DFT results

## the reaction HCOOH* → COOH* + H* on Ir(111) precovered with 1.9 (MeCp) per nm², 1.61 nm² cell
r2SCAN+rVV10//rev-vdW-DF2 results
remark: the same calculation in rev-vdW-DF2 missed its lab check on clean surfaces' barriers; the clean surface's cell may differ in width
ΔΔE_TS (covered − clean, each vs. gas phase): -0.19 eV

## reaction Ru(MeCp)2* → Ru(MeCp)* + (MeCp)* on Ru(0001) precovered with 7.5 CO per nm², surface cell area 1.59 nm²
optB88-vdW//rev-vdW-DF2 results
remark: the same calculation in rev-vdW-DF2 missed its lab check on clean surfaces' barriers; the clean surface was searched harder than the layer; the clean surface's value is doubtful
ΔΔE_TS (covered − clean, each vs. gas phase): -0.21 eV